PET-MAD-S 1.6 (machine-learned potential) gives ordered In$_{0.5}$Ga$_{0.25}$Al$_{0.25}$N [P3m1, #156] (+1% biaxial strain in the (0001) plane, other dimensions held) a strain energy per atom of 3.135 meV atom⁻¹ and an avg. in-plane stress (+ = tension) of 3.729 GPa.

GFN1-xTB (tight binding) gives SiGe3 [P-4m2] (-1% biaxial strain in the (001) plane) a strain energy per atom of 1.677 meV atom⁻¹ and an avg. in-plane stress (+ = tension) of -1.119 GPa.

SevenNet-l3i5 (machine-learned potential) predicts that ordered Ba$_{0.5}$Sr$_{0.5}$RuO$_{3}$ [Amm2, #38] (+2.4% uniaxial strain along [100], other dimensions held) has a strain energy per atom of 4.527 meV atom⁻¹ and a uniaxial tensile stress (negative in compression) of 4.557 GPa.

LDA gives ordered Cd$_{0.5}$Zn$_{0.5}$S [P3m1, #156] (-2.4% uniaxial strain along [0001]) a strain energy per atom of 3.664 meV atom⁻¹ and a uniaxial tensile stress (negative in compression) of -2.240 GPa.

WC gives wurtzite InN [P6$_{3}$mc, #186] (+2.4% uniaxial strain along [0001]) a strain energy per atom of 4.372 meV atom⁻¹ and a uniaxial tensile stress (negative in compression) of 3.832 GPa.

PET-MAD-S 1.6 (machine-learned potential) predicts that Zr$_{4}$CN$_{3}$ [Pm$\bar{3}$m, #221] (-4.5% biaxial strain in the (001) plane) has a strain energy per atom of 100.2 meV atom⁻¹ and an avg. in-plane stress (+ = tension) of -32.70 GPa.

SevenNet-l3i5 (machine-learned potential) gives Pb4SnS3Te2 [I4mm] (+1.5% biaxial strain in the (001) plane) a strain energy per atom of 4.355 meV atom⁻¹ and an avg. in-plane stress (+ = tension) of 1.501 GPa.

PBE predicts that PbSi$_{3}$C$_{4}$ [P3m1, #156] (+0.75% uniaxial strain along [11-20]) has a strain energy per atom of 0.712 meV atom⁻¹ and a uniaxial tensile stress (negative in compression) of 2.458 GPa.

rigid-ion Morse (force field) gives BaTiO3 [C2221] (+0.5% uniaxial strain along [001]) (remark: doubtful) a strain energy per atom of 0.287 meV atom⁻¹ and a uniaxial tensile stress (negative in compression) of 1.381 GPa.

r2SCAN gives HP3-SiS$_{2}$ (+0.8% biaxial strain in the (001) plane) a strain energy per atom of 0.061 meV atom⁻¹ and an avg. in-plane stress (+ = tension) of 0.210 GPa.

PET-OMat-S (machine-learned potential) predicts that LaMnCo [Imma] (-1.5% biaxial strain in the (001) plane) has a strain energy per atom of 2.481 meV atom⁻¹ and an avg. in-plane stress (+ = tension) of -1.629 GPa.

GFN1-xTB (tight binding) gives ordered Ga$_{0.5}$Al$_{0.5}$P [R3m, #160] (-1.2% biaxial strain in the (0001) plane) a strain energy per atom of 3.059 meV atom⁻¹ and an avg. in-plane stress (+ = tension) of -1.901 GPa.

MACE-MPA-0 (machine-learned potential) gives ordered Cd$_{0.25}$Hg$_{0.75}$Se$_{0.5}$Te$_{0.5}$ [Pm, #6] (-3.6% biaxial strain in the (001) plane) a strain energy per atom of 19.72 meV atom⁻¹ and an avg. in-plane stress (+ = tension) of -2.638 GPa.

MACE-MPA-0 (machine-learned potential) gives Fe$_{4}$CoO$_{5}$ [I4/mmm, #139] (+4.5% shear strain between [110] and [001]) a strain energy per atom of 4.827 meV atom⁻¹ and a τ of 3.191 GPa.

PBE predicts that Ba2CaWO6 [I4/m] (-1.2% biaxial strain in the (110) plane) has a strain energy per atom of 3.547 meV atom⁻¹ and an avg. in-plane stress (+ = tension) of -3.211 GPa.

PBEsol predicts that ordered Hf$_{0.25}$Zr$_{0.25}$Ti$_{0.5}$Se$_{2}$ [Pmm2, #25] (-1% biaxial strain in the (001) plane) has a strain energy per atom of 3.105 meV atom⁻¹ and an avg. in-plane stress (+ = tension) of -2.135 GPa.

PET-MAD-S 1.6 (machine-learned potential) gives La$_{2}$ScAlO$_{6}$ [I4/m, #87] (+1.5% biaxial strain in the (100) plane) a strain energy per atom of 5.881 meV atom⁻¹ and an avg. in-plane stress (+ = tension) of 5.078 GPa.

MACE-MPA-0 (machine-learned potential) predicts that Pt$_{4}$GeV [P$\bar{6}$m2, #187] (+2.4% biaxial strain in the (0001) plane) has a strain energy per atom of 17.57 meV atom⁻¹ and an avg. in-plane stress (+ = tension) of 7.428 GPa.

PBEsol predicts that AgI [Fm-3m] (-0.8% biaxial strain in the (001) plane) has a strain energy per atom of 0.877 meV atom⁻¹ and an avg. in-plane stress (+ = tension) of -0.665 GPa.

PBEsol predicts that Ge$_{13}$Si [R3m, #160] (-3% biaxial strain in the (10-10) plane) has a strain energy per atom of 21.09 meV atom⁻¹ and an avg. in-plane stress (+ = tension) of -5.105 GPa.

PBEsol predicts that PtPdSe$_{4}$ [P2$_{1}$/c, #14] (-1.6% uniaxial strain along [001]) has a strain energy per atom of 3.212 meV atom⁻¹ and a uniaxial tensile stress (negative in compression) of -2.880 GPa.

PBEsol gives InGaP2 [Cm] (-1% biaxial strain in the (001) plane) a strain energy per atom of 1.955 meV atom⁻¹ and an avg. in-plane stress (+ = tension) of -1.338 GPa.

PBE+D3(BJ) gives TiSn$_{2}$S$_{5}$Se [P3m1, #156] (+0.75% uniaxial strain along [0001]) a strain energy per atom of -0.020 meV atom⁻¹ and a uniaxial tensile stress (negative in compression) of 0.228 GPa.

PET-OMat-S (machine-learned potential) predicts that an atomically thin sheet of HfSnS$_{2}$Te$_{2}$ (+3% uniaxial strain in its plane, at right angles to a shortest lattice vector, other dimensions held) has a strain energy per atom of -0.815 meV atom⁻¹ and an in-plane uniaxial stress (+ tensile, − compressive) of -0.271 N/m.